DFT results

Crystal; Space group; System; Method; Result; measured
baddeleyite-type HfO2; -; biaxial ε∥ = -2.25%, (001) plane; WC; calculated bandgap 4.07 eV; unstrained HfO2 (monoclinic, P21/c): band gap 5.8 eV
NbRu3; P63/mmc; -; rVV10; formation energy per atom -0.11 eV per atom; -
Ac1 Mn1 O6 Te1; P312, #149; -; DFT (r2SCAN); "lattice parameter a 5.237 Å; lattice parameter c 5.363 Å; volumetric mass density 6.591 g/cm3; mean distance to the closest neighbouring atom 2.005 Å"; -
Ag2 Au1 Sn1; P4/mmm, #123; in the unit cell of Cu2AuSn; DFT-PBEsol; "mean distance to the closest neighbouring atom 2.763 Å; average Ag-site bond length (12 nearest neighbors) 2.796 Å"; -